Simulation summary

vacuum-separated HfO2 (001) slab containing 12 cation planes and constructed from the non-centrosymmetric orthorhombic structure (space group Pca2_1), polar axis c, with 1 × (F⁻ added on the positive face and O replaced by F on the negative face) per 26 Å² cell by one-shot HSE06 on r²SCAN+rVV10 orbitals and geometries (remark: this method missed its lab check; the k-mesh can miss a band edge) → ionisation energy from the bulk band edge (polarisation's positive face) 7.76 eV, E_vac − E_VBM(bulk) at the negative polar surface 8.14 eV
vacuum-separated ZrO2 (011) slab containing 6 cation planes and constructed from the non-centrosymmetric orthorhombic structure (space group Pca2_1), polar axis c, with 3 H2O taken up on each face and 1 × (H⁺ taken off on the positive face and H⁺ added on the negative face) per 38 Å² cell by one-shot HSE06 on r²SCAN+rVV10 orbitals and geometries (remark: not checked against measurements; sensitive to the arrangement of H; the k-mesh can miss a band edge) → ionization energy (IE) of the surface toward which the polarization points 7.24 eV, ionisation energy I of the surface with negative bound charge 6.95 eV, depth of the conduction band minimum below the vacuum level of the positive polar face 1.50 eV, electron affinity (negative polarization face) 1.21 eV, computed VBM–CBM gap (counting any surface states) 5.74 eV
unsupported orthorhombic SnO2(100) film (α-PbO2 type, Pbcn, 8 cation layers), indexed on a 4.7 × 5.7 × 5.2 Å cell, bare by one-shot HSE06 on r²SCAN+rVV10 orbitals and geometries (remark: not checked against measurements; the k-mesh can miss a band edge) → E_vac − E_VBM averaged over both surfaces 9.13 eV
8-cation-layer CeO2(110) slab (fluorite, Fm-3m) in vacuum, with 4 H2O taken up on each face per 42 Å² cell by r²SCAN+rVV10 (remark: the same calculation in HSE06 missed its lab check; sensitive to the arrangement of H; the k-mesh can miss a band edge) → bulk-referenced ionization potential (average of the two surfaces) 6.67 eV
vacuum-separated Hf0.5Zr0.5O2 (100) slab containing 6 cation planes and constructed from the non-centrosymmetric orthorhombic structure (space group Pca2_1), polar axis c, Hf and Zr in alternate planes, bare by one-shot HSE06 on r²SCAN+rVV10 orbitals and geometries (remark: this method missed its lab check; the k-mesh can miss a band edge) → ionisation energy from the bulk band edge (polarisation's positive face) 8.54 eV, E_vac − E_VBM(bulk) at the negative polar surface 8.73 eV